Simulation summary

| Compound | Symmetry | Functional | Result |
|---|---|---|---|
| trigonal Sc2Ag3Zn4 | P-3m1 | r2SCAN meta-GGA | unscreened plasma energy of free electrons 4.11 eV; least unscreened plasma energy over polarisations 3.87 eV; lowest plasmon 11.66 eV; plasmonic quality −ε1/ε2 at 633 nm 0.39; sunlight absorbed by an opaque piece 40 %; daylight through a 10 nm film 32 % |
| ScGeTe3 | P21/m | r²SCAN+rVV10 | unscreened plasma energy of free electrons 2.10 eV; least unscreened plasma energy over polarisations 1.43 eV; lowest plasmon 16.59 eV; sunlight absorbed by an opaque piece 57 %; daylight through a 10 nm film 28 %; width of hyperbolic range 0.00 eV |
| tetragonal Mg2Ni2AuZn5 | P4/mbm | r2SCAN meta-GGA | unscreened plasma energy of free electrons 5.57 eV; least unscreened plasma energy over polarisations 5.18 eV; lowest plasmon 13.10 eV; plasmonic quality −ε1/ε2 at 633 nm 0.70; sunlight absorbed by an opaque piece 29 %; daylight through a 10 nm film 25 % |
| orthorhombic TiRuRhIr | Pmmm | r2SCAN meta-GGA | unscreened plasma energy of free electrons 6.72 eV; least unscreened plasma energy over polarisations 6.34 eV; lowest plasmon 12.01 eV; sunlight absorbed by an opaque piece 32 %; daylight through a 10 nm film 9 %; width of hyperbolic range 0.00 eV |
| orthorhombic Y6Au5Zn | Cmmm | r2SCAN meta-GGA | unscreened plasma energy of free electrons 3.95 eV; least unscreened plasma energy over polarisations 3.87 eV; lowest plasmon 12.17 eV; plasmonic quality −ε1/ε2 at 633 nm 0.30; sunlight absorbed by an opaque piece 40 %; daylight through a 10 nm film 45 % |
| tetragonal CaAuAl | P4/nmm | r2SCAN meta-GGA | unscreened plasma energy of free electrons 5.33 eV; least unscreened plasma energy over polarisations 2.56 eV; lowest plasmon 9.10 eV; sunlight absorbed by an opaque piece 37 %; daylight through a 10 nm film 22 %; width of hyperbolic range 0.38 eV |
| hexagonal Ti4ZnGaC2 | P-6m2 | r2SCAN meta-GGA | unscreened plasma energy of free electrons 3.98 eV; least unscreened plasma energy over polarisations 1.71 eV; lowest plasmon 16.41 eV; sunlight absorbed by an opaque piece 48 %; daylight through a 10 nm film 29 %; width of hyperbolic range 0.00 eV |
| MgAg9In2 | P4/mmm | r2SCAN meta-GGA | unscreened plasma energy of free electrons 7.34 eV; least unscreened plasma energy over polarisations 6.41 eV; plasmonic quality −ε1/ε2 at 633 nm 3.2; sunlight absorbed by an opaque piece 16 %; daylight through a 10 nm film 45 %; width of hyperbolic range 0.00 eV |
| orthorhombic Y5Pd2Al4 | Pbam | r2SCAN meta-GGA | unscreened plasma energy of free electrons 2.70 eV; least unscreened plasma energy over polarisations 1.52 eV; lowest plasmon 13.16 eV; plasmonic quality −ε1/ε2 at 633 nm 0.03; sunlight absorbed by an opaque piece 43 %; daylight through a 10 nm film 24 % |
| tetragonal BaAg3Sn | I4mm | r2SCAN meta-GGA | unscreened plasma energy of free electrons 3.37 eV; least unscreened plasma energy over polarisations 3.24 eV; lowest plasmon 8.19 eV; plasmonic quality −ε1/ε2 at 633 nm 0.08; sunlight absorbed by an opaque piece 43 %; daylight through a 10 nm film 25 % |
| orthorhombic TaW3Mo8 | Immm | r2SCAN meta-GGA | unscreened plasma energy of free electrons 7.25 eV; lowest plasmon 10.85 eV; plasmonic quality −ε1/ε2 at 633 nm 0.02; sunlight absorbed by an opaque piece 35 %; daylight through a 10 nm film 16 %; width of hyperbolic range 0.00 eV |
| orthorhombic Zr2TiNiIr2Al3 | Amm2 | r2SCAN meta-GGA | unscreened plasma energy of free electrons 1.86 eV; least unscreened plasma energy over polarisations 0.88 eV; lowest plasmon 16.95 eV; sunlight absorbed by an opaque piece 43 %; daylight through a 10 nm film 20 %; width of hyperbolic range 0.00 eV |
| monoclinic RhPt3Ge4 | Pm | r2SCAN meta-GGA | unscreened plasma energy of free electrons 3.94 eV; least unscreened plasma energy over polarisations 3.52 eV; lowest plasmon 19.13 eV; sunlight absorbed by an opaque piece 49 %; daylight through a 10 nm film 21 %; width of hyperbolic range 0.00 eV |
| cubic CrCu4Sn | F-43m | r2SCAN meta-GGA | unscreened plasma energy of free electrons 3.41 eV; lowest plasmon 14.37 eV; plasmonic quality −ε1/ε2 at 633 nm 0.29; sunlight absorbed by an opaque piece 37 %; daylight through a 10 nm film 15 %; mean interband ε2 from 800 to 2500 nm 35 |
| HgIn3F3 | P21/m | r²SCAN+rVV10 | unscreened plasma energy of free electrons 1.73 eV; least unscreened plasma energy over polarisations 0.95 eV; lowest plasmon 6.13 eV; sunlight absorbed by an opaque piece 60 %; daylight through a 10 nm film 38 %; width of hyperbolic range 0.00 eV |
| BaAgZn2 | Pmmn | r2SCAN meta-GGA | unscreened plasma energy of free electrons 4.55 eV; least unscreened plasma energy over polarisations 2.34 eV; lowest plasmon 8.07 eV; plasmonic quality −ε1/ε2 at 633 nm 0.64; sunlight absorbed by an opaque piece 35 %; daylight through a 10 nm film 39 % |
| Ti2RhGa | F-43m | r2SCAN meta-GGA | unscreened plasma energy of free electrons 2.61 eV; lowest plasmon 14.80 eV; sunlight absorbed by an opaque piece 47 %; daylight through a 10 nm film 13 %; mean interband ε2 from 800 to 2500 nm 13 |
| tetragonal NbPdAuZn | P4mm | r2SCAN meta-GGA | unscreened plasma energy of free electrons 5.71 eV; least unscreened plasma energy over polarisations 4.27 eV; lowest plasmon 11.82 eV; plasmonic quality −ε1/ε2 at 633 nm 0.57; sunlight absorbed by an opaque piece 34 %; daylight through a 10 nm film 30 % |
| orthorhombic CaIrAl2 | Pnma | r2SCAN meta-GGA | unscreened plasma energy of free electrons 1.70 eV; least unscreened plasma energy over polarisations 1.29 eV; lowest plasmon 15.29 eV; sunlight absorbed by an opaque piece 50 %; daylight through a 10 nm film 29 %; width of hyperbolic range 0.00 eV |
| orthorhombic Pt6Cu5Sn | Cmmm | r2SCAN meta-GGA | unscreened plasma energy of free electrons 6.12 eV; least unscreened plasma energy over polarisations 5.86 eV; plasmonic quality −ε1/ε2 at 633 nm 0.25; sunlight absorbed by an opaque piece 35 %; daylight through a 10 nm film 25 %; width of hyperbolic range 0.00 eV |
| Cu2Si | Cm | r2SCAN meta-GGA | unscreened plasma energy of free electrons 5.85 eV; least unscreened plasma energy over polarisations 5.68 eV; lowest plasmon 17.79 eV; plasmonic quality −ε1/ε2 at 633 nm 0.33; sunlight absorbed by an opaque piece 30 %; daylight through a 10 nm film 16 % |
| tetragonal TaNb2VN | P4/mmm | r2SCAN meta-GGA | unscreened plasma energy of free electrons 4.82 eV; least unscreened plasma energy over polarisations 4.15 eV; lowest plasmon 12.84 eV; sunlight absorbed by an opaque piece 39 %; daylight through a 10 nm film 18 %; width of hyperbolic range 0.00 eV |
| MgTiRhPt | F-43m | r2SCAN meta-GGA | unscreened plasma energy of free electrons 4.67 eV; lowest plasmon 15.38 eV; sunlight absorbed by an opaque piece 45 %; daylight through a 10 nm film 27 %; mean interband ε2 from 800 to 2500 nm 30 |
| Au5AlBi | P4/mmm | r2SCAN meta-GGA | unscreened plasma energy of free electrons 6.38 eV; least unscreened plasma energy over polarisations 5.80 eV; plasmonic quality −ε1/ε2 at 633 nm 1.4; sunlight absorbed by an opaque piece 22 %; daylight through a 10 nm film 30 %; width of hyperbolic range 0.00 eV |